Calculated properties

[r²SCAN] Ru2SeS3 (space group P21): energy above hull = 25 meV/atom, cohesive energy = 4.63 eV/atom, density = 6.69 g/cm³
[r²SCAN] MnPd₁₄Ga (space group P4/mmm): electrons per atom (filled shells, Mn 3d) = 5.4, band centre from the Fermi level (filled shells, Mn 3d) = -2.92 eV, electrons per atom (filled shells, Pd 4d) = 9.3, band centre from the Fermi level (filled shells, Pd 4d) = -2.57 eV, electrons per atom (filled shells, Ga 4s) = 1.2, band centre from the Fermi level (filled shells, Ga 4s) = -7.00 eV
[r²SCAN] TaW₂Mo₃ (space group P4/mmm): field gradient Vzz (Ta) = 3.75 ×10²¹ V/m², field gradient's asymmetry (Ta) = 0.00, quadrupole coupling size (Ta) = 287 MHz, highest NQR line (Ta) = 61.6 MHz, field gradient Vzz (W) = -2.33 ×10²¹ V/m², field gradient's asymmetry (W) = 0.00
[r²SCAN+U] Na3Li3Fe2F12 (space group Ia-3d): shear modulus = 25.3 GPa, Young's modulus = 64.6 GPa, Poisson ratio = 0.28, density = 3.06 g/cm³, hydrostatic bulk modulus = 48.1 GPa, universal anisotropy index = 0.02 [expt.: density 2.995 g/cm³ (garnet, powder, experimental density, not X-ray)]
[r²SCAN] AgInSn₂ (space group R3m): states at the Fermi level = 0.46 per eV per atom
[r²SCAN] CaTiIr (space group P4/nmm): mean Bader charge (Ca) = 1.34 e, mean Bader charge (Ti) = 1.34 e, mean Bader charge (Ir) = -2.68 e
[r²SCAN+U shifted to the HSE06 gap] Cr(SO4)F (space group C2/c): refractive index at long wavelengths = 1.73, electronic permittivity = 2.99, refractive index at 589 nm = 1.75, birefringence at long wavelengths = 0.046, birefringence at 589 nm = 0.054, Abbe number = 43
[r²SCAN] Ru₄Rh₂Pt₃ (space group C2/m): volume = 14.1 Å³ per atom